Computed values

With LAK on r²SCAN geometries, we obtain for an O atom (bonded to 2 Ga; to 3 Ga without the defect; 1.44 Å from the defect) at interstitial H (charge +1; as a hydroxyl; nearest metals Ga at 2.3 Å, Ga at 2.6 Å, Ga at 2.8 Å, Ga at 2.8 Å and Ga at 2.8 Å) in amorphous In-Ga-O with In:Ga = 1:5 (remark: such values missed their lab check; a learned potential made the glass; the sign means little, as η is near 1) a quadrupole coupling C_Q of ¹⁷O of 5.13 MHz.
With r²SCAN, we obtain for F_i in B2Nb (P6/mmm, no. 191) (HF/H2 atmosphere at 1 bar per gas, in the absence of compound formation) (remark: not checked against measurements; the real crystal is probably full of vacancies, unlike this ideal one) a log10 of the solubility in F atoms per host atom (100 °C) of -86.9, a log10 of the solubility in F atoms per host atom (400 °C) of -50.4 and a log10 of the solubility in F atoms per host atom (800 °C) of -33.4.
Calculations on thermal ALD of ruthenium on Ru(10-11) with RuCp(CO)2Et as the precursor and HCOOH as the co-reactant (doses: 10 Pa for 2 s then 100 Pa for 10 s, with 5 s purges) with a mean-field microkinetic model on RPBE//rev-vdW-DF2 (worse than guessing on published processes) (remark: this model missed its lab check; the model has no sink for the precursor's carbon, so any that stays limits growth; self-limited growth) yield a net Ru growth per cycle (300 °C) of 0.15 atoms/nm² and a net Ru growth per cycle (400 °C) of 0.75 atoms/nm².
Calculations on the reaction O-H* + Ti(NMe2)4 → O-Ti(NMe2)3* + HNMe2 (first ligand exchange) on GaN(0001), with OH on three in four of the top Ga atoms and H2O on the rest (1.05 nm² surface cell) with r²SCAN+rVV10 (remark: not checked against measurements; the polar slab has an unscreened field) yield an adsorption energy before reaction (negative if bound) of -0.80 eV.